{"compound": "LiBiH₆", "space_group": "R-3, No. 148", "method": "PET-MAD-S 1.6 (machine-learned potential)", "cell volume per atom [Å3/atom]": 11.2}
{"compound": "HgZn₃S₄", "space_group": "Pm, No. 6", "system": "external pressure of 4.5 GPa", "method": "PBEsol", "cell volume per atom [Å3/atom]": 19.6}
{"compound": "Sc₂MnO₃S", "space_group": "P-6m2, No. 187", "method": "PBEsol", "remark": "doubtful", "unit cell dimension c [Å]": 10.94}
{"compound": "RuOS", "space_group": "Cmmm, No. 65", "method": "PBE", "mean density of states in a window of roughly ±0.2 eV centred on EF [states/eV per atom]": 0.666}